Computed values

Crystal & Symmetry & Case & Functional & Remark & Result \\
\hline
orthorhombic MoCu4Al & Cmmm & - & DFT-PBEsol & - & density of electronic states g(E) within roughly 0.2 eV on either side of the Fermi level 0.514 states/eV per atom; shear modulus (VRH average) 61.51 GPa; polycrystalline Young's modulus (Hill) 164.9 GPa; orientationally averaged unscreened plasma frequency 4.188 eV; directionally averaged resistivity–mean free path product 12.24 10⁻¹⁶ Ω m²; Poisson's ratio from the Hill-averaged bulk and shear moduli 0.341 \\
InGa2AlN2As2 & Cm & - & DFT-PBEsol & - & lowest q = 0 optical phonon frequency ν_opt (minus sign if imaginary) 48.02 1/cm \\
tetragonal Ba2Ca4P2SbAs & I4mm & - & PET-OMAD-S+D3(BJ) (machine-learned potential) & - & volume per atom 34.7 Å³ per atom \\
monoclinic Sn2TiSe4Te2 & C2/m & at 6 GPa & optB86b-vdW & - & density of electronic states g(E) within roughly 0.2 eV on either side of the Fermi level 0.418 states/eV per atom \\
hexagonal TiRhSi & P63/mmc & - & DFT-r2SCAN & - & density of electronic states g(E) within roughly 0.2 eV on either side of the Fermi level 0.626 states/eV per atom; orientationally averaged unscreened plasma frequency 5.857 eV; ω_p (basal plane) 4.174 eV; Drude plasma energy ħω_p along the c axis 8.251 eV; directionally averaged resistivity–mean free path product 8.168 10⁻¹⁶ Ω m²; resistivity–mean free path product in the basal plane 16.17 10⁻¹⁶ Ω m² \\
MgHgTe2 & P-4m2 & +1% biaxial strain in the (001) plane, other dimensions held & BLYP & without LO-TO splitting & maximum zone-center phonon frequency (no LO-TO splitting) 235 1/cm \\
ZnGe4O9 & C2 & - & BLYP+D3(BJ) & - & volume per atom 12.0 Å³ per atom \\
trigonal NaLiZrF6 & P312 & - & vdW-DF3-opt2 & - & formation energy per atom -3.50 eV atom⁻¹ \\